According to GGA-PBEsol, La6InAu11Ag3Ga9 (space group C222) has a lattice parameter a of 6.210 Å, a lattice parameter b of 19.13 Å and a lattice constant c of 10.55 Å. According to r²SCAN, Au substituting for Nb (12-fold site) in Nb5Se4 (space group I4/m) (1 in 15) has a lattice parameter a of 10.03 Å, a lattice constant c of 3.379 Å, an average bond length at the dopant site (12 nearest neighbors) of 2.938 Å and a per-atom volume change ΔV/V_0 of -0.397 %. At the HSE level, a Cl atom occupying a F lattice site in scheelite-type BiLiF4 (site fraction 1/16) shows a lattice parameter a of 5.372 Å, a lattice constant c of 11.39 Å, a mean nearest-neighbor distance d_NN of the dopant site of 2.447 Å and a per-atom volume change ΔV/V_0 of 4.461 %. According to r²SCAN, Mo6Nb (space group C2/m, monoclinic) has a lattice parameter a of 7.773 Å, a lattice parameter b of 4.483 Å, a lattice constant c of 6.916 Å, a mass density of 9.933 g/cm^3, a mean nearest-neighbour (NN) spacing of 2.723 Å and a Mo–neighbour distance averaged over the 8 closest atoms of 2.746 Å. According to HSE, LaBaPSe (space group R3m, rhombohedral) has a lattice parameter a of 4.435 Å, a lattice constant c of 22.41 Å, a mass density of 5.039 g/cm^3, a mean nearest-neighbour (NN) spacing of 3.087 Å and a P–neighbour distance averaged over the 6 closest atoms of 3.114 Å. At the r²SCAN level, an Al atom occupying a Hg lattice site in HgPo (space group P3_121, trigonal) (site fraction 1/12) shows a lattice parameter a of 4.683 Å, a lattice constant c of 10.69 Å, an average bond length at the dopant site (4 nearest neighbors) of 2.757 Å and a per-atom volume change ΔV/V_0 of -1.177 %. At the r²SCAN level, Re substituting for W in WAl5 (space group P6322) (1 in 6) shows a lattice parameter a of 4.864 Å, a lattice constant c of 8.805 Å, an average bond length at the dopant site (12 nearest neighbors) of 2.762 Å and a per-atom volume change ΔV/V_0 of -0.501 %. At the HSE level, SrO2 (space group Immm) shows a lattice parameter a of 4.210 Å, a lattice parameter b of 4.450 Å, a lattice constant c of 4.907 Å, a mass density of 4.321 g/cm^3, a mean nearest-neighbour (NN) spacing of 1.841 Å and a Sr–neighbour distance averaged over the 8 closest atoms of 2.569 Å. When SrO2 (tetragonal, I4/mmm) is measured, the density is 4.78 g/cm³ (298 K).